Crystal; Symmetry; Functional; Vibrational free energy (50 K) [meV/atom]; Vibrational free energy (100 K) [meV/atom]; Vibrational free energy (200 K) [meV/atom]; Vibrational free energy (298 K) [meV/atom]; Vibrational free energy (600 K) [meV/atom]; Vibrational free energy (1000 K) [meV/atom]
half-Heusler TiFeSb; -; r²SCAN; 34; 31; 15; -11; -135; -359
LaAgTe2; P21/c; r2SCAN+rVV10; 16; 8; -23; -66; -243; -537
pyrite-type NiSe2; Pa-3; r²SCAN; 30; 26; 8; -21; -154; -391
triclinic AgTiF6; P-1; r²SCAN; 50; 47; 33; 10; -100; -304
NbN2F5; Imm2; r2SCAN+rVV10; 64; 59; 41; 14; -108; -323
CaPt5; P6/mmm; r²SCAN; 22; 15; -11; -49; -208; -480
Chevrel phase CaMo6S8; -; r²SCAN; 43; 40; 25; 2; -112; -322
Cs2ThBr5Cl; I4mm; r2SCAN+rVV10; 13; 2; -36; -86; -282; -603
tetragonal Sr2CoO2Cl2; I4/mmm; r2SCAN+U; 40; 37; 21; -5; -125; -343
anti-CdCl2-type Y2C; -; r2SCAN+rVV10; 43; 41; 26; 2; -111; -320
Ag3PdF7; Cm; r²SCAN; 40; 35; 16; -14; -144; -375
Na3FeO3; P21/c; r2SCAN+U; 53; 52; 41; 21; -78; -266
tetragonal Ag2MgSiTe4; I-42m; r2SCAN+rVV10; 24; 16; -12; -51; -214; -490
orthorhombic Ca2InAlSe5; Cmc21; r2SCAN+rVV10; 28; 23; 1; -33; -178; -429
orthorhombic Cs2Ni3S4; Fmmm; r²SCAN; 36; 32; 12; -17; -149; -382
Zr2Ni21B6; Fm-3m; r²SCAN; 50; 48; 37; 17; -84; -276
monoclinic K4Fe2O5; P21/c; r2SCAN+U; 49; 46; 33; 10; -100; -303
Na3LiZnTeO6; C2; r²SCAN; 62; 61; 53; 37; -50; -220
Fe5Ga; Cmmm; r²SCAN; 38; 36; 23; -1; -115; -326
trigonal ZnS; P3m1; r²SCAN; 39; 36; 20; -6; -126; -344
monoclinic CoMn2S4; C2/m; r²SCAN; 36; 34; 18; -8; -129; -349
monoclinic Pb2As2O5; P21/c; r²SCAN; 52; 48; 31; 5; -111; -322
olivine NiPO4; -; r2SCAN+U; 87; 86; 80; 67; -4; -150
CaRu2O6; Pnma; r²SCAN; 68; 67; 60; 46; -34; -195
CaV2O5; Pmmn; r2SCAN+U; 73; 72; 65; 50; -29; -189
wurtzite-stannite Li2CdGeS4; -; r²SCAN; 45; 42; 27; 3; -111; -319
Cu3FeS4; P-43m; r²SCAN; 38; 35; 19; -7; -129; -350
monoclinic AgMo3O6(PO4)2; P21/m; r2SCAN+U; 83; 81; 71; 54; -30; -193
trigonal CrTiAsO6; P-31c; r2SCAN+U; 80; 80; 74; 63; -4; -147
Ba2MgReN4; P21/m; r²SCAN; 57; 54; 40; 18; -87; -282
BaSrZnP2; Cmc21; r2SCAN+rVV10; 29; 24; 3; -29; -170; -417
BiInO3; R-3; r²SCAN; 50; 47; 33; 11; -97; -298